First-principles data

r2SCAN+rVV10 gives Rb2PrCl5 in Pnma a one-dimensional rms displacement of Rb atoms at 298 K of 0.151 angstrom, a one-dimensional rms displacement of Pr atoms at 298 K of 0.117 angstrom and a one-dimensional rms displacement of Cl atoms at 298 K of 0.145 angstrom. r2SCAN+rVV10 gives Ba2Mg2As2O in P63/mmc a one-dimensional rms displacement of Ba atoms at 298 K of 0.096 angstrom, a one-dimensional rms displacement of Mg atoms at 298 K of 0.096 angstrom, a one-dimensional rms displacement of As atoms at 298 K of 0.093 angstrom and a one-dimensional rms displacement of O atoms at 298 K of 0.093 angstrom. r2SCAN+U gives CaCrP₂O₇ in P-1, No. 2 a one-dimensional rms displacement of Ca atoms at 298 K of 0.104 angstrom, a one-dimensional rms displacement of Cr atoms at 298 K of 0.084 angstrom, a one-dimensional rms displacement of P atoms at 298 K of 0.077 angstrom and a one-dimensional rms displacement of O atoms at 298 K of 0.103 angstrom. r²SCAN gives ErPdTl in P-62m, No. 189 a one-dimensional rms displacement of Er atoms at 298 K of 0.098 angstrom, a one-dimensional rms displacement of Pd atoms at 298 K of 0.100 angstrom and a one-dimensional rms displacement of Tl atoms at 298 K of 0.095 angstrom. r2SCAN+U gives CaV(BO₃)₂ in P-1, No. 2 a one-dimensional rms displacement of Ca atoms at 298 K of 0.086 angstrom, a one-dimensional rms displacement of V atoms at 298 K of 0.066 angstrom, a one-dimensional rms displacement of B atoms at 298 K of 0.074 angstrom and a one-dimensional rms displacement of O atoms at 298 K of 0.084 angstrom. r²SCAN predicts that Na5Er4Si4O16F in I-4 has a one-dimensional rms displacement of Na atoms at 298 K of 0.122 angstrom, a one-dimensional rms displacement of Er atoms at 298 K of 0.065 angstrom, a one-dimensional rms displacement of Si atoms at 298 K of 0.064 angstrom, a one-dimensional rms displacement of O atoms at 298 K of 0.087 angstrom and a one-dimensional rms displacement of F atoms at 298 K of 0.098 angstrom. r²SCAN predicts that La2MgNbO6 in P21/c has a one-dimensional rms displacement of La atoms at 298 K of 0.076 angstrom, a one-dimensional rms displacement of Mg atoms at 298 K of 0.070 angstrom, a one-dimensional rms displacement of Nb atoms at 298 K of 0.061 angstrom and a one-dimensional rms displacement of O atoms at 298 K of 0.085 angstrom. r2SCAN+rVV10 gives BaBi₂F₁₂ in P-1, No. 2 a one-dimensional rms displacement of Ba atoms at 298 K of 0.114 angstrom, a one-dimensional rms displacement of Bi atoms at 298 K of 0.103 angstrom and a one-dimensional rms displacement of F atoms at 298 K of 0.140 angstrom. r²SCAN gives NdMg₁₂ in I4/mmm, No. 139 a one-dimensional rms displacement of Nd atoms at 298 K of 0.103 angstrom and a one-dimensional rms displacement of Mg atoms at 298 K of 0.120 angstrom. r²SCAN gives La₃GaO₆ in Cmc2₁, No. 36 a one-dimensional rms displacement of La atoms at 298 K of 0.073 angstrom, a one-dimensional rms displacement of Ga atoms at 298 K of 0.073 angstrom and a one-dimensional rms displacement of O atoms at 298 K of 0.089 angstrom. r2SCAN+U gives MnCrO₃ in P-1, No. 2 a one-dimensional rms displacement of Mn atoms at 298 K of 0.060 angstrom, a one-dimensional rms displacement of Cr atoms at 298 K of 0.055 angstrom and a one-dimensional rms displacement of O atoms at 298 K of 0.068 angstrom. r2SCAN+rVV10 predicts that HgZnSe₂ in I-42d, No. 122 has a one-dimensional rms displacement of Hg atoms at 298 K of 0.174 angstrom, a one-dimensional rms displacement of Zn atoms at 298 K of 0.129 angstrom and a one-dimensional rms displacement of Se atoms at 298 K of 0.121 angstrom. r²SCAN gives Cd₂GeAs₄ in Pnma, No. 62 a one-dimensional rms displacement of Cd atoms at 298 K of 0.131 angstrom, a one-dimensional rms displacement of Ge atoms at 298 K of 0.101 angstrom and a one-dimensional rms displacement of As atoms at 298 K of 0.105 angstrom. r²SCAN gives VCoGe in F-43m, No. 216 a one-dimensional rms displacement of V atoms at 298 K of 0.059 angstrom, a one-dimensional rms displacement of Co atoms at 298 K of 0.058 angstrom and a one-dimensional rms displacement of Ge atoms at 298 K of 0.061 angstrom. r2SCAN+rVV10 predicts that Mg₂Ga₂Se₂S₃ in P-3m1, No. 164 has a one-dimensional rms displacement of Mg atoms at 298 K of 0.107 angstrom, a one-dimensional rms displacement of Ga atoms at 298 K of 0.097 angstrom, a one-dimensional rms displacement of Se atoms at 298 K of 0.093 angstrom and a one-dimensional rms displacement of S atoms at 298 K of 0.096 angstrom. r²SCAN gives alpha-GaO(OH) in Pnma a one-dimensional rms displacement of Ga atoms at 298 K of 0.062 angstrom, a one-dimensional rms displacement of O atoms at 298 K of 0.070 angstrom and a one-dimensional rms displacement of H atoms at 298 K of 0.128 angstrom.